monoclinic HfO<sub>2</sub>, Sr<sub>Hf</sub>-Cu<sub>i</sub> complex, charge +2, spin 1/2, about C1 symmetry, nucleus: Sr with 7 O at 2.28 to 2.53 Å, part of the defect, 2.37 Å from the atom with the most spin / HSE06 (remark: the isotropic part lacks core polarization) / isotropic hyperfine interaction constant A<sub>iso</sub> for ⁸⁷Sr: -17.8 MHz / ⁸⁷Sr anisotropic hyperfine coupling b (A∥ = a + 2b): -5.68 MHz